Calculated properties

Ta2WMo2 intermetallic in Fmm2, neutral missing tantalum atom (VTa) (next to 4 Mo and 4 Ta), 35-site supercell by HSE06 => electronic DOS in a window of about ±0.4 eV centered on the Fermi energy 0.543 states/eV per atom
yttrium tantalum selenide YTa7Se4 in Amm2, intermediate defect pair by r²SCAN => electronic DOS in a window of about ±0.4 eV centered on the Fermi energy 0.553 states/eV per atom
Mg5Sc3 intermetallic in Cmmm, substitutional manganese on the scandium site (MnSc) (14-fold site), 1 in every 12 substituted by r²SCAN => electronic DOS in a window of about ±0.4 eV centered on the Fermi energy 0.756 states/eV per atom, DOS spin polarization near EF -2.31 %, largest atomic spin magnetic moment 4.381 Bohr magnetons
YPt9Ga2 in P4/mmm, neutral Pt vacancy (site 4 of 4), 24-atom cell by r²SCAN => electronic DOS in a window of about ±0.4 eV centered on the Fermi energy 0.552 states/eV per atom
RhCu8 intermetallic in I4/mmm, substitutional platinum on the copper site (PtCu) (next to 10 Cu and 2 Rh), 1 in every 24 substituted by r2SCAN+SOC => electronic DOS in a window of about ±0.4 eV centered on the Fermi energy 0.485 states/eV per atom
yttrium hafnium phosphide Y2HfP3 in I4/mmm by PBEsol => electronic DOS in a window of about ±0.4 eV centered on the Fermi energy 0.265 states/eV per atom
Sc4ZrCu5 intermetallic in P4/mmm, neutral missing zirconium atom (VZr), 40-site supercell by PBEsol => electronic DOS in a window of about ±0.4 eV centered on the Fermi energy 0.875 states/eV per atom
In2GaAs2Sb in P-3m1, Al substituting for Ga, 1 in 4 by PBEsol => electronic DOS in a window of about ±0.4 eV centered on the Fermi energy 0.466 states/eV per atom
Ba2IrGaN in P4/mmm, O substituting for N, 25% O by PBEsol => electronic DOS in a window of about ±0.4 eV centered on the Fermi energy 0.585 states/eV per atom
hafnium titanium niobium nitride HfTi2NbN4 in Cmmm, substitutional selenium on the nitrogen site (SeN) (next to 2 Hf, 2 Nb and 2 Ti), 1 in every 16 substituted by r²SCAN => electronic DOS in a window of about ±0.4 eV centered on the Fermi energy 0.355 states/eV per atom
As2Se2TiZr in Imm2 by PBEsol => electronic DOS in a window of about ±0.4 eV centered on the Fermi energy 0.210 states/eV per atom
Al2AsGa2N3 in P1, neutral missing aluminum atom (VAl) (site 2 of 4), 32-site supercell by r2SCAN+SOC => electronic DOS in a window of about ±0.4 eV centered on the Fermi energy 0.049 states/eV per atom
Ni2H in P-3m1, neutral C interstitial, 27-atom cell by HSE06 => electronic DOS in a window of about ±0.4 eV centered on the Fermi energy 0.296 states/eV per atom, DOS spin polarization near EF -28.15 %, total spin magnetic moment of the cell 7.19 Bohr magnetons, largest atomic spin magnetic moment 0.726 Bohr magnetons
body-centered tetragonal indium, substitutional mercury dopant (HgIn), 1 in every 32 substituted by PBEsol => electronic DOS in a window of about ±0.4 eV centered on the Fermi energy 0.421 states/eV per atom
titanium silicide Ti2Si in I4/mcm, substitutional zinc on the silicon site (ZnSi), 1 in every 8 substituted by BEEF-vdW => electronic DOS in a window of about ±0.4 eV centered on the Fermi energy 0.836 states/eV per atom
Rh5CuAl4 intermetallic in P4/mmm, neutral rhodium on the aluminum site (RhAl) (8-fold site), 40-site supercell by PBEsol => electronic DOS in a window of about ±0.4 eV centered on the Fermi energy 0.537 states/eV per atom
Ta2V3Mo in R-3m, Nb substituting for V, 1 in 12 by PBEsol (remark: doubtful: the average over energy may be far from the value at the Fermi level itself, and can even change the other way) => electronic DOS in a window of about ±0.4 eV centered on the Fermi energy 0.717 states/eV per atom
Ta4NbMo3 intermetallic in Pmmm by rev-vdW-DF2 => electronic DOS in a window of about ±0.4 eV centered on the Fermi energy 0.934 states/eV per atom
HfIrNi in P21/m by PBEsol => electronic DOS in a window of about ±0.4 eV centered on the Fermi energy 0.714 states/eV per atom
MgZr2Ti intermetallic in P4/mmm, neutral native titanium interstitial (Ti_i), 36-site supercell by r2SCAN+D3(BJ) => electronic DOS in a window of about ±0.4 eV centered on the Fermi energy 0.853 states/eV per atom
La3CdO4 in Pm-3m, P substituting for O (next to 6 La), 6.25% P by HSE06 => electronic DOS in a window of about ±0.4 eV centered on the Fermi energy 0.294 states/eV per atom
Ru2Ni3CuAl6 intermetallic in P4mm, neutral missing ruthenium atom (VRu) (site 1 of 2), 48-site supercell by PBEsol => electronic DOS in a window of about ±0.4 eV centered on the Fermi energy 0.401 states/eV per atom
NiZn2Al6 intermetallic in P31m by SG4 => electronic DOS in a window of about ±0.4 eV centered on the Fermi energy 0.310 states/eV per atom
yttrium germanide Y5Ge3 in P63/mcm, substitutional scandium on the germanium site (ScGe), 16.7% Sc-doped by r2SCAN+SOC => electronic DOS in a window of about ±0.4 eV centered on the Fermi energy 0.795 states/eV per atom